{"compound": "Sn₅BiSe₆", "space_group": "#12", "method": "r²SCAN+rVV10", "average interband contribution to Im(ε) in the 800–2500 nm range": 25}
{"compound": "GaAu₆Ge", "space_group": "#2", "method": "r²SCAN", "average interband contribution to Im(ε) in the 800–2500 nm range": 44}
{"compound": "NiYSiN", "space_group": "#129", "method": "r²SCAN", "average interband contribution to Im(ε) in the 800–2500 nm range": 16}
{"compound": "RhNi₄La₂Sb₃", "space_group": "#115", "method": "r²SCAN", "average interband contribution to Im(ε) in the 800–2500 nm range": 29}
{"compound": "Sc3Pt3Al2", "space_group": "P63/mcm", "method": "r²SCAN", "average interband contribution to Im(ε) in the 800–2500 nm range": 34}
{"compound": "In₄BaF₁₂", "space_group": "#229", "method": "r²SCAN", "average interband contribution to Im(ε) in the 800–2500 nm range": 1.7}
{"compound": "Cu₂V", "space_group": "#191", "method": "r²SCAN", "average interband contribution to Im(ε) in the 800–2500 nm range": 42}
{"compound": "Mg₄CaSi₃", "space_group": "#123", "method": "r²SCAN", "average interband contribution to Im(ε) in the 800–2500 nm range": 2.9}
{"compound": "NiYGe₂", "space_group": "#71", "method": "r²SCAN", "average interband contribution to Im(ε) in the 800–2500 nm range": 25}
{"compound": "ZnNi₈", "space_group": "#139", "method": "r²SCAN", "average interband contribution to Im(ε) in the 800–2500 nm range": 41}
{"compound": "PtEr", "space_group": "#62", "method": "r²SCAN", "average interband contribution to Im(ε) in the 800–2500 nm range": 32}
{"compound": "CuNbP₂", "space_group": "#62", "method": "r²SCAN", "average interband contribution to Im(ε) in the 800–2500 nm range": 34}
{"compound": "CoTi₂Zr", "space_group": "#62", "method": "r²SCAN", "average interband contribution to Im(ε) in the 800–2500 nm range": 44}
{"compound": "RhPtSn4", "space_group": "P4/mmm", "method": "r²SCAN", "average interband contribution to Im(ε) in the 800–2500 nm range": 23}
{"compound": "HoRh6Ge4", "space_group": "P-6m2", "method": "r²SCAN", "average interband contribution to Im(ε) in the 800–2500 nm range": 36}
{"compound": "Pt₂La₂Te", "space_group": "#139", "method": "r²SCAN+rVV10", "average interband contribution to Im(ε) in the 800–2500 nm range": 14}
{"compound": "BiRhMg₄", "space_group": "#15", "method": "r²SCAN", "average interband contribution to Im(ε) in the 800–2500 nm range": 22}
{"compound": "SnAl₄Zn₃Ba₂", "space_group": "#115", "method": "r²SCAN", "average interband contribution to Im(ε) in the 800–2500 nm range": 27}
{"compound": "Al₈ZrSc₃", "space_group": "#156", "method": "r²SCAN", "average interband contribution to Im(ε) in the 800–2500 nm range": 38}
{"compound": "WTa₂", "space_group": "#139", "method": "r²SCAN", "average interband contribution to Im(ε) in the 800–2500 nm range": 26}
{"compound": "Pd8Bi2Se", "space_group": "Immm", "method": "r²SCAN", "average interband contribution to Im(ε) in the 800–2500 nm range": 37}
{"compound": "Zn₃Zr₂Y", "space_group": "#123", "method": "r²SCAN", "average interband contribution to Im(ε) in the 800–2500 nm range": 26}
{"compound": "Pd₃NiTi", "space_group": "#12", "method": "r²SCAN", "average interband contribution to Im(ε) in the 800–2500 nm range": 46}
{"compound": "Al₃ScGe₃", "space_group": "#148", "method": "r²SCAN", "average interband contribution to Im(ε) in the 800–2500 nm range": 13}
{"compound": "AcOsSi2", "space_group": "P21/m", "method": "r²SCAN", "average interband contribution to Im(ε) in the 800–2500 nm range": 20}
{"compound": "AlZr₅Sb₂", "space_group": "#140", "method": "r²SCAN", "average interband contribution to Im(ε) in the 800–2500 nm range": 38}
{"compound": "Ga₂Ta₄CN", "space_group": "#164", "method": "r²SCAN", "average interband contribution to Im(ε) in the 800–2500 nm range": 27}
{"compound": "FeRh₂Si", "space_group": "#123", "method": "r²SCAN", "average interband contribution to Im(ε) in the 800–2500 nm range": 18}
{"compound": "MgCu2In2", "space_group": "P-3m1", "method": "r²SCAN", "average interband contribution to Im(ε) in the 800–2500 nm range": 12}
{"compound": "Sr2InSn", "space_group": "P21/m", "method": "r²SCAN", "average interband contribution to Im(ε) in the 800–2500 nm range": 8.8}
{"compound": "GaIrTa", "space_group": "#189", "method": "r²SCAN", "average interband contribution to Im(ε) in the 800–2500 nm range": 17}
{"compound": "Ag₂SrBS₄", "space_group": "#121", "method": "r²SCAN", "average interband contribution to Im(ε) in the 800–2500 nm range": 8.3}